Computed values

## single Ir adatom at a B-type step on Ir(111) with Ta in every other edge site
GGA-PBEsol results
remark: the same calculation in r2SCAN+rVV10 missed its lab check on metal adatoms; the added element's arrangement is assumed
E_ads at the step foot (vs. free atom, negative = bound): -7.622 eV

## LaPt5 (P6/mmm, #191), relaxed using the r2SCAN functional
LAK results
ρ₀λ product along a (constant mean free path approximation): 15.0 ×10⁻¹⁶ Ω m²
ρ₀λ product along c (constant mean free path approximation): 7.08 ×10⁻¹⁶ Ω m²
constant-mean-free-path ρλ (harmonic mean over the three principal axes): 10.9 ×10⁻¹⁶ Ω m²

## non-crystalline SiO2 of normal mass density from a bond-switching simulation, reaction Si-O + NH3 → Si-NH2 + H-O of one molecule with one Si-O bond, scission of a representative 1.61 Å bond, with 4 O around the attacked silicon and 2 Si subtending 132° at the leaving oxygen
transition-state theory on r2SCAN+rVV10 results
remark: not checked against measurements; the glass is a bond-switching model; the attacked bond doesn't fully break; no tunnelling or back reaction
log10 prefactor (s⁻¹, incl. ZPE term, 900 °C): 10.9

## gas-phase reaction Sb(OEt)3 → Sb(OEt)2 + OEt
CCSD(T)//PBE0-D3(BJ) results
remark: not checked against measurements
bond dissociation enthalpy at 298 K: 328.0 kJ/mol

## wurtzite GaN (P6_3mc, #186), N-Al pair (N(i)–Al(Ga)), charge +1, spin 1, about Cs symmetry, nucleus: Ga with 4 N at 1.96 Å, 2.92 Å from the atom with the most spin
r2SCAN on HSE06 geometries results
nuclear quadrupole coupling constant (NQCC) of gallium-69: 2.48 MHz
atomic spin population (Voronoi partitioning): 0.001 electrons

## amorphous In-Zn-O (In:Zn = 1:3) containing one interstitial O2 molecule, at a site beside a void where it rests at charge 0 as a triplet O2 molecule, with O bonded to Zn at 2.36 Å, and O bonded to Zn at 2.31 Å
r²SCAN results
remark: a learned potential made the glass; not checked against measurements, and a related check on crystals missed; one site in one model; includes a lasting rearrangement of the glass
charge-state transition level (0/-2) under the CBM: 0.47 eV
charge-state transition level (0/-1) under the CBM: 0.61 eV

## In-Ga-Zn oxide (amorphous, 3:1:1 metal atomic ratio), H atom (neighbours In at 1.89 Å (which has 5 O), In at 1.99 Å (4 O); nearest O at 2.38 and 2.48 Å) at interstitial H (charge -1; as H on metal; nearest metals In at 1.9 Å, In at 2.0 Å, In at 2.7 Å, Zn at 2.9 Å and In at 3.2 Å)
r²SCAN results
remark: such values missed their lab check, which had only other elements; a learned potential made the glass; usually not the lowest form at this charge; includes a lasting rearrangement of the glass
NQCC C_Q for ²H: 0.034 MHz
asymmetry parameter of the nuclear quadrupole interaction: 0.77

## oxygen–sodium neutral-atom pair in isolation, lowest-energy electronic solution found, interaction potential in units of the bare nucleus–nucleus Coulomb energy
scalar-relativistic r2SCAN results
remark: not checked against measurements
interatomic screening function at 1.3 Å separation: 0.00418
interatomic screening function at 1.4 Å separation: 0.00144
interatomic screening function at 1.5 Å separation: -0.000528
interatomic screening function at 1.6 Å separation: -0.00190

## amorphous InGaZnO4, 15 O atoms (those within 4 Å of the defect) at an O vacancy holding one H (charge -1; as H on metal; the missing O was bonded to 3 In and 1 Zn; nearest metals Zn at 1.6 Å, In at 1.9 Å, In at 2.4 Å, In at 2.4 Å and Ga at 3.5 Å)
r²SCAN results
remark: not checked against measurements; a learned potential made the glass; metals trap two of the electrons, and in HSE06 such forms are almost never as stable as charge +1; without the cell's charged background, about 0.2 eV higher per unit of positive charge
average initial-state O 1s BE shift vs. the same atoms in the defect-free cell: -0.12 eV

## orthorhombic antipolar ZrO2 (space group No. 61, Pbca) containing cerium on 3.12% of its cation sites, zero stress, one Zr31CeO64 special quasirandom structure (SQS)
r²SCAN results
shortest cell edge in the pseudocubic setting: 5.060 Å
pseudocubic lattice parameter bpc, with apc ≤ bpc ≤ cpc: 5.111 Å
max(apc, bpc, cpc): 5.278 Å

## the reaction Si2H6* + I* → SiH3SiH2* + HI* on Si-terminated tetragonal MoSi2(112)
harmonic transition-state theory on optB88-vdW//rev-vdW-DF2 results
remark: the same calculation in rev-vdW-DF2 missed its lab check on barriers
log10 of the site-normalized forward rate constant in s⁻¹ at unit coverages, 200 °C: 0.5
log10 of the site-normalized forward rate constant in s⁻¹ at unit coverages, 300 °C: 2.5
log10 of the site-normalized forward rate constant in s⁻¹ at unit coverages, 400 °C: 3.9
lg(k_rev/s⁻¹) at 300 °C, site-normalised, unit coverages: 8.1

## electron-induced dipolar dissociation of gaseous Be(OH)2 into Be(OH)⁺ and OH⁻
CCSD(T)//ωB97X-D3(BJ) results
remark: not checked against measurements
Eth (thermochemical, 0 K): 12.40 eV

## amorphous WO3 with 4.1 OH per nm² (a model of tungsten's native oxide), reaction O-H* + HfCl4 → O-HfCl3* + HCl at a full inhibitor layer of bis(dimethylamino)dimethylsilane (bound by SiMe2(NMe2)2 + 2 H* → SiC4H13N* + C2H7N; 2.0 per nm²), less one molecule per cell,, 1.46 nm² cell
r2SCAN+rVV10 results
remark: an unconfirmed saddle; one patch of a glass that a learned potential made
r‡(H–Cl) for the reacting atoms: 1.54 Å
r‡(Hf–O) for the reacting atoms: 2.08 Å
r‡(O–H) for the reacting atoms: 1.21 Å
r‡(Hf–Cl) for the reacting atoms: 2.93 Å

## a-In-Zn-O (cation ratio In:Zn = 1:5), O atom (bonded to 1 In and 3 Zn; 3.44 Å from the defect) at interstitial H (charge -1; as H on metal; nearest metals Zn at 1.6 Å, Zn at 1.7 Å, Zn at 2.7 Å, Zn at 2.7 Å and Zn at 2.8 Å)
r²SCAN results
remark: not checked against measurements; a learned potential made the glass; usually not the lowest form at this charge; without the cell's charged background, about 0.2 eV higher per unit of positive charge; with the core hole its sign may differ
initial-state contribution to the O 1s binding energy shift from the average over O atoms in the defect-free film: 0.34 eV
initial-state O 1s core-level shift (CLS) from the same atom's binding energy in the pristine structure: 0.44 eV

## p(2×1)-O/Mo(110) (0.5 ML, threefold hollow), O atom (bonded to C, and to 2 Mo of the surface) of intact adsorbed acetic acid, adsorbed at an areal density of 0.89/nm²
PBEsol ΔSCF on r2SCAN+rVV10 geometries results
BE(O 1s) relative to the Fermi edge with single-line experimental calibration: 532.96 eV

## W (Im-3m), randomly placed interstitial H atoms, 12.0 per 100 lattice sites
r2SCAN on PBEsol geometries results
electronic density of states at the Fermi energy, N(EF): 0.48 states/(eV atom)

## Si(110):H, reaction GeH3SiH3(g) + H* → SiH3* + GeH4(g) (exchange with a surface group; the molecule's Si atom gives one of its own H atoms to the leaving group, and takes the surface's) at a surface Si atom, 1.25 nm² supercell
HSE06-D3(BJ)//r2SCAN+rVV10 results
remark: its k-points omit Γ, so the gap may be too wide
lowest unoccupied eigenvalue of the final-state slab (E_vac = 0, any gas-phase product removed): -3.06 eV

## CH3C(O)NCH2(ads) → CH3C(O)NCH(ads) + H(ads) on the Ru(10-15) surface
harmonic transition-state theory on RPBE//rev-vdW-DF2 results
decadic logarithm of the forward rate coefficient in s⁻¹ at 200 °C: 6.1
decadic logarithm of the forward rate coefficient in s⁻¹ at 300 °C: 7.2
decadic logarithm of the forward rate coefficient in s⁻¹ at 400 °C: 8.0
lg(k_rev/s⁻¹) at 300 °C, site-normalised, unit coverages: 8.1
log10 of the reaction probability per incident gas molecule at 300 °C: 0.0

## aqueous-phase Si–O bond scission via O-attack of NH2OH on the SiO2 model cluster Si(OH)3-OSiH3, 3 additional explicit H₂O, etchant at 1 mol L⁻¹, associative reaction path
r2SCAN-D4/SMD//B3LYP-D4 results
remark: this method missed its lab check
overall free-energy barrier ΔG‡ (25 °C, largest climb from the reactants or any earlier minimum): 79.9 kJ/mol
base-10 logarithm of the per-bond Eyring rate in s⁻¹ at 25 °C and an etchant concentration of 1 mol L⁻¹: -1.2

## Mn2(CO)10 sublimation, crystalline molecular solid, C2/c symmetry, primitive-cell Z = 2
r2SCAN-D4//rev-vdW-DF2 results
remark: the same calculation in rev-vdW-DF2 missed its lab check on differences between like compounds
electronic energy change on sublimation (no vibrational terms): 88.1 kJ/mol
latent heat of sublimation at 298 K: 83.3 kJ/mol
D4 contribution to ΔE_sub (static): 60.1 kJ/mol

## bare Cu(111), reaction HfCl4 → HfCl3* + Cl* at a full inhibitor layer of acetic acid (bound by AcOH → C2H3O2* + ½ H2; 6.7 per nm²), 1.48 nm² cell
rev-vdW-DF2//r2SCAN+rVV10 results
remark: not checked against measurements; the inhibitors move aside, over an unknown barrier
adsorbed-product state energy with respect to the isolated reactants: -1.65 eV

## wz-ZnO with a cation-site Mg concentration of 50%, (0001) film, equibiaxial strain -3%, one SQS realization, cell contents Zn24Mg24O48
r2SCAN+rVV10 results
remark: not checked against measurements
electromechanical coupling coefficient k_t²: 6.9 %

## 5-cation-layer free-standing R3 HfO2(111) slab, indexed on a 5.1 × 5.1 × 5.1 Å cell, 1×2 cell, with 1 × (O²⁻ added on the positive face and O²⁻ taken off on the negative face) per 88 Å² cell, faces named by its polarization as cut
one-shot HSE06 on r2SCAN+rVV10 orbitals and geometries results
remark: not checked against measurements
relative energy of the parent bulk polymorph, referenced to bulk monoclinic P21/c: 211.0 meV per cation

## MoP (P-6m2, #187), free-standing 0.8 nm thick (0001) film, 5 atomic layers, Mo-terminated on both sides, T = 300 K, transport along [11-20]
PBEsol + non-self-consistent spin-orbit coupling on rescaled r2SCAN geometries results
remark: not checked against measurements; functionals differ widely on its moments
Sharvin conductance per unit width with EF shifted by -0.2 eV: 9.48 G₀/nm
Sharvin conductance per unit width with EF shifted by -0.1 eV: 9.66 G₀/nm
Sharvin conductance per unit width with EF shifted by +0.1 eV: 8.80 G₀/nm
Sharvin conductance per unit width with EF shifted by +0.2 eV: 5.93 G₀/nm

## Ge (Fd-3m, #227), under uniaxial tension along [210], all other stress components relaxed
r²SCAN results
lowest normal-mode frequency of a small supercell at tensile strain ε = 17.5% (centre-of-mass translations omitted, negative for an unstable mode): 1.99 THz

## Ag (Fm-3m), Sn on Ag's site
GGA-PBEsol results
remark: this method missed its lab check
formation energy change ΔE_form for a -1.5% hydrostatic change in cell volume: 70 meV
formation energy change ΔE_form for a +1.5% hydrostatic change in cell volume: -66 meV
change in defect formation energy at -2% biaxial strain in the (111) plane: 108 meV
change in defect formation energy at +2% biaxial strain in the (111) plane: -84 meV
ΔEf at -1% strain under uniaxial stress along [100]: 7 meV
ΔEf at +1% strain under uniaxial stress along [100]: -8 meV

## amorphous In-Ga-Zn oxide (In:Ga:Zn = 5:1:6), O atom (of a hydroxyl; neighbours Zn at 1.96 Å (which has 4 O), Zn at 2.03 Å (5 O), In at 2.25 Å (5 O); H at 1.040 Å; 1.04 Å from the defect) at an O vacancy holding two H (charge +2; as one H on metal and a hydroxyl; the missing O was bonded to 1 In and 3 Zn; nearest metals Zn at 1.8 Å, In at 2.0 Å, Zn at 2.4 Å, Zn at 2.4 Å and In at 3.6 Å)
HSE06 ΔSCF on r2SCAN geometries results
remark: a learned potential made the glass; includes a lasting rearrangement of the glass; without the cell's charged background, about 0.2 eV higher per unit of positive charge
O 1s core-level shift (CLS) from the mean O binding energy in the pristine film: 0.88 eV

## Hf0.5Zr0.5O2 (polar orthorhombic Pca2₁) doped with La on 6.25% of the cation sublattice and charge-balanced by vacancies on 1.56% of O sites, (001) thin film, in-plane biaxial strain 0%, one Hf15Zr15La2O63 quasirandom supercell, homogeneous ferroelectric switching along the Pbcm path in which O²⁻ penetrates the cation planes
HSE06 on r2SCAN+rVV10 geometries results
calculated VBM–CBM gap (at the transition state): 5.04 eV

## O-vacancy defect in a-In-Ga-Zn-O of metal composition In:Ga:Zn = 1:1:2 (atomic), sample-averaged
HISS + transition-state theory with r2SCAN prefactors results
remark: a learned potential made the glass; not checked against measurements
base-10 logarithm of the defect diffusivity in cm²/s at 100 °C, Fermi energy at the conduction band edge, with trapping at charge 0: -26.6
base-10 logarithm of the defect diffusivity in cm²/s at 200 °C, Fermi energy at the conduction band edge, with trapping at charge 0: -21.0
base-10 logarithm of the defect diffusivity in cm²/s at 300 °C, Fermi energy at the conduction band edge, with trapping at charge 0: -17.4
base-10 logarithm of the defect diffusivity in cm²/s at 400 °C, Fermi energy at the conduction band edge, with trapping at charge 0: -14.8

## In_Se defect in a free-standing InSe monolayer
HSE results
remark: such sites, shapes and spins missed their lab check
μ_spin, net, at charge +2: 1 μB
μ_spin, net, at charge +1: 2 μB
μ_spin, net, at charge 0: 1 μB
μ_spin, net, at charge -1: 0.0 μB

## dissociation of adsorbed CH3NCH to adsorbed CH3N and CH on Si-terminated HfSi(210) (lattice constants b < c < a)
RPBE//rev-vdW-DF2 results
remark: not checked against measurements
reaction energy relative to isolated adsorbed species, without coadsorbate interactions: -0.90 eV

## chlorinated α-Al2O3(0001), with 5.1 terminal Cl and 5.1 bridging OH per nm², etch step *AlCl + *OH + HCl(g) → *AlCl-Cl + H2O(g) (HCl turning OH into H2O), 1.37 nm² cell
rev-vdW-DF2//r2SCAN+rVV10 results
remark: not checked against measurements; the product is barely a minimum
backward barrier from the adsorbed product state: 0.00 eV